DFT results

FePSe [P21/c] by r2SCAN + SOC (remark: The undoped crystal's own electrons and holes change the coefficient by 10 μV/K or more up to 10¹⁹ per cm³ at 900 K, and the second set's often at heavier doping and lower temperature too. Those values, of which some even have their sign reversed, hang on the gap, and on giving electrons and holes the same relaxation time. r2SCAN usually makes a gap too narrow) -> intrinsic Seebeck coefficient at 600 K with DOS scattering -500 uV/K, intrinsic Seebeck coefficient at 900 K with DOS scattering -404 uV/K
BiHfIrO6 [P-31c], at 300 K by r²SCAN -> percentage ratio of third-order to harmonic forces under classical thermal sampling 16, percent of heat-carrying phonon scattering due to four-phonon processes 10, percent of lattice heat conduction due to interband phonon tunneling 16
orthorhombic Ru₂Si₃, holes in the valence band by r2SCAN + SOC (remark: The undoped crystal's own electrons and holes change the coefficient by 10 μV/K or more up to 10¹⁸ per cm³ at 900 K, and the second set's often at heavier doping and lower temperature too. Those values hang on the gap, and on giving electrons and holes the same relaxation time. HSE06 gives these bands a gap of 1.08 eV) -> maximum power factor per unit relaxation time (PF/τ) at 300 K 2.6 ×10¹⁰ W/(m K² s), maximum power factor per unit relaxation time (PF/τ) at 600 K 6.7 ×10¹⁰ W/(m K² s), maximum power factor per unit relaxation time (PF/τ) at 900 K 11 ×10¹⁰ W/(m K² s)
monoclinic Ga₂Cu₂TeSe₃ [C2], at 300 kelvin by r²SCAN -> phononic part of the thermal conductivity 7.0 W/(m·K), κ_L (isotopically pure) 7.1 W/(m·K), lattice thermal conductivity at a crystallite size of 100 nm 3.1 W/(m·K), phonon thermal diffusivity D_ph 4.1 mm²/s, C_V per unit volume 1.70 MJ/(m³ K), heat-capacity-weighted phonon–phonon linewidth in per cent of frequency 1.7
Y2HfS5 [Pnma] by r²SCAN -> electron–LO-phonon coupling constant α_e 1.12, polaron binding energy for electrons 43 meV, conduction-band polaron mass 0.85 m0, hole Fröhlich coupling constant 1.04, h⁺ polaron binding energy 41 meV, effective mass of the hole polaron 0.71 m0
Y2MgZrO6 [P21/c], holes by r2SCAN + SOC -> maximum power factor per unit relaxation time (PF/τ) at 300 K 11 ×10¹⁰ W/(m K² s), maximum power factor per unit relaxation time (PF/τ) at 600 K 19 ×10¹⁰ W/(m K² s), maximum power factor per unit relaxation time (PF/τ) at 900 K 21 ×10¹⁰ W/(m K² s)
monoclinic HgMgS₂ [Cm] by r²SCAN -> frequency of the most intense IR-active phonon 322 cm-1, IR intensity of the most intense mode 258 km/mol, sum of IR intensities 1488 km/mol, highest polar longitudinal optical phonon frequency 388 cm-1
orthorhombic AlBa₃P₃ [Cmce] by HSE06 + SOC -> intrinsic Seebeck coefficient at 900 K with DOS scattering -623 uV/K